DFT results

rhombohedral CdSnO$_{3}$ (R3c, no. 161) by optB86b-vdW (remark: doubtful: it includes the strain energy of another functional's geometry) -> formation enthalpy -1.63 eV per atom
tetragonal TiPt$_{6}$Pd (P4/mmm, no. 123), at 10 gigapascals by LDA -> mean atomic volume 14.1 Å³/atom
rhombohedral Mg$_{2}$CdHg$_{4}$S$_{7}$ (R3m, no. 160) by r2SCAN -> mean atomic volume 25.0 Å³/atom
orthorhombic Hf$_{4}$N (Cmmm, no. 65), in the Ti$_{4}$N lattice by HSE06 -> near-Fermi-level density of states (DOS, window half-width ≈ 0.2 eV) 0.297 states/eV per atom
Sc4PAsBi2 (P2/m), at 0.5 GPa by r2SCAN -> lowest ω$_{opt}$(Γ) (< 0 if imaginary) 71.78 1/cm
monoclinic TaNbCS$_{2}$ (C2/m, no. 12), in the TaNbCSe$_{2}$ lattice by r²SCAN+D3(BJ) -> computed band-gap energy 0.00 eV
tetragonal Fe$_{3}$RuCu$_{2}$Al$_{6}$ (I4mm, no. 107) by r2SCAN -> near-Fermi-level density of states (DOS, window half-width ≈ 0.4 eV) 0.545 states/eV per atom, spin polarisation near the Fermi level -48.95 %, maximum phonon frequency at Γ (simulation cell) 358.4 1/cm, largest atomic spin magnetic moment 2.162 μ_B, energy relative to the composition-weighted average of Fe$_{2}$CuAl$_{3}$ and Ru$_{2}$CuAl$_{3}$ in their P4/mmm forms 9.692 meV atom⁻¹
cubic CaMgZnAl (F$\bar{4}$3m, no. 216), at 6 gigapascals by r2SCAN -> mean atomic volume 19.0 Å³/atom
trigonal Mg$_{2}$B (P$\bar{3}$m1, no. 164) by r2SCAN -> ρλ figure of merit for c-axis transport 16.38 10⁻¹⁶ Ω m²
LiBaP (P-6m2) by PBEsol -> formation enthalpy -0.92 eV per atom
rhombohedral Ca$_{2}$SbBr (R$\bar{3}$m, no. 166) by r2SCAN -> calculated density 3.638 g/cm3, mean nearest-neighbour distance 3.130 Å, cell parameter a 4.568 Å, unit-cell edge length c 21.36 Å, average Ca-site bond length (6 nearest neighbors) 3.186 Å
hexagonal Ti$_{3}$Pt$_{2}$NiGa$_{3}$ (P$\bar{6}$2m, no. 189) by r2SCAN -> mean atomic volume 14.8 Å³/atom
wurtzite ZnTe (P6$_{3}$mc, no. 186), under biaxial strain of +1.2% in the (0001) plane by LDA -> total energy per atom referenced to zero strain 2.740 meV atom⁻¹, avg. in-plane stress (+ = tension) 1.368 GPa
triclinic PTeS$_{2}$ (P1, no. 1) by optB86b-vdW -> harmonic average of the effective mass of holes over crystal directions 1.044 m0
rhombohedral Mg$_{2}$Pb$_{3}$S$_{5}$ (R$\bar{3}$m, no. 166) by r2SCAN (remark: without LO-TO splitting) -> highest Γ-point phonon frequency 324 1/cm
tetragonal V$_{2}$Fe$_{3}$Al (P4/mmm, no. 123) by PBEsol+SOC -> computed band-gap energy 0.00 eV
HfRhNiZn (I-4m2) by PBEsol (remark: without LO-TO splitting) -> highest Γ-point phonon frequency 200 1/cm
orthorhombic Zr$_{2}$Ni$_{2}$Sn (Cmmm, no. 65) by AM05 -> computed band-gap energy 0.00 eV
tetragonal Ti$_{3}$InGa$_{2}$ (P4/mmm, no. 123) by r2SCAN -> formation enthalpy -0.44 eV per atom
Cu3S2 (R32), on the lattice of Pd3S2 by PBEsol (remark: doubtful: the average over energy may be far from the value at the Fermi level itself, and can even change the other way) -> near-Fermi-level density of states (DOS, window half-width ≈ 0.2 eV) 1.064 states/eV per atom
rhombohedral In$_{3}$AlAs$_{3}$Sb (R3m, no. 160) by r2SCAN -> formation enthalpy -0.35 eV per atom
tetragonal Hf$_{2}$TaNbGe$_{2}$ (P$\bar{4}$m2, no. 115) by r2SCAN -> phonon-induced electrical resistivity parallel to the basal plane at 300 K 13.48 uOhm cm, phonon-induced electrical resistivity in the c direction at 300 K 37.22 uOhm cm, electron-phonon coupling parameter 0.264, electron mean free path (EMFP) at 300 K 11.91 nm
rhombohedral MgHg$_{3}$ZnS$_{5}$ (R3m, no. 160) by HSE06 -> computed band-gap energy 1.08 eV
NaLi2AgSr2S4 (Cm) by r2SCAN -> ε$_{s}$ 10.1